Simulation summary

- AlInO3 in #148: DFT (r2SCAN) average volume per atom 11 Å3/atom